ωB97M-V/SMD//B3LYP-D4 gives the first intermediate in the aqueous cleavage of the Si-O bond of Si(OSi(OH)3)(OH)2-OSi(OH)3 (a cluster model of SiO2) by HF with H3O⁺ (3 further explicit waters, etchant at 1 mol/L, its parts already together, associative path; at this point: adduct) a Si-O Wiberg bond order (bond to the leaving group) of 0.68, an intrinsic atomic orbital charge on the central Si of 1.94 e, an intrinsic atomic orbital charge on the leaving O of -1.02 e and a Si-F Wiberg bond order (new bond) of 0.49.

rev-vdW-DF2//r²SCAN+rVV10 predicts that the reaction Hf(NH3)* + NH3(g) → Hf(NH3)2* at a top Hf atom (originally bonded to 5 F and 1 O) on amorphous HfO2 with 6.7×10¹⁴ F atoms/cm² (surface unit cell of 1.19 nm²) (remark: not checked against measurements; a state may be metastable; one patch of a glass that a learned potential made; the surface is metastable, as it has a lower form) has a reaction energy of the ligand's uptake of -0.75 eV.

DFT (r2SCAN) gives an O atom (bonded to 1 In and 2 Ga; 3.08 Å from the defect) at an O vacancy (charge 0; the missing O was bonded to 1 In, 1 Ga and 1 Zn; nearest metals In at 1.7 Å, Zn at 2.0 Å, Ga at 2.1 Å, Zn at 2.8 Å and Ga at 3.1 Å) in amorphous phase of InGaZnO4 (3 K/ps quench) (remark: not checked against measurements; a learned potential made the glass; it may ionize in a larger cell; with the core hole its sign may differ) an initial-state O 1s binding-energy shift (relative to its element's mean in the defect-free film) of 0.31 eV and an initial-state O 1s binding-energy shift (relative to the same atom without the defect) of 0.06 eV.

DD-PBE0 on HSE06 geometries gives a vacancy on the silicon sublattice in zincblende GeSi (an ordered alloy, charge -1, spin 3/2, about Td symmetry, nucleus: Ge with 3 Si at 2.42 Å, with the most spin, mean of 4 alike) (remark: the isotropic part lacks core polarization) an isotropic ⁷³Ge hyperfine coupling a of -66.3 MHz and an axial ⁷³Ge hyperfine coupling b (A∥ = a + 2b) of -4.54 MHz.

r²SCAN on HSE06 geometries gives copper at an interstitial site paired with a nitrogen-on-oxygen substitution in low quartz (silicon dioxide) (charge +2, spin 1, about C1 symmetry, nucleus: O with 2 Si at 1.59 to 1.63 Å, 2.61 Å from the atom with the most spin) (remark: in a test radical the isotropic part was over 25% off the all-electron value) an isotropic ¹⁷O hyperfine coupling a of -8.49 MHz and an axial ¹⁷O hyperfine coupling b (A∥ = a + 2b) of -4.51 MHz.

rev-vdW-DF2 on r²SCAN+rVV10 geometries gives single Rh atom on free-standing ML 1T-ZrS2 with a top-bottom S vacancy pair at the shortest possible separation (remark: the same calculation in r2SCAN+rVV10 missed its lab check; the empty opening is metastable) a binding energy (at its deepest site, against the free atom, positive if bound) of 6.28 eV, an energy relative to the free atom (at the transition state for passing through) of -5.26 eV, an energy relative to an adatom on the pristine sheet (at its deepest site) of -1.32 eV and an energy relative to an adatom on the pristine sheet (at the transition state for passing through) of -0.30 eV.

r²SCAN+rVV10 gives one Kr atom on free-standing graphene with a ten-atom hole (two fused rings) whose 8 rim atoms each carry one H (remark: r2SCAN+rVV10 missed its lab check on the few such cases measured) an energy relative to the free gas (at the transition state for passing through) of 0.43 eV, an adsorption energy (in its physisorption well, negative if bound) of -0.148 eV and a barrier to pass through the sheet from its physisorption well of 0.57 eV.

LAK on r²SCAN geometries gives an O atom (bonded to 3 In and 1 Ga at 2.13 to 2.27 Å) in a-InGaZnO (In:Ga:Zn = 3:1:1) (melt-quench model no. 2, without defects) (remark: such values missed their lab check; a learned potential made the glass) a quadrupole coupling C_Q of ¹⁷O of 1.85 MHz.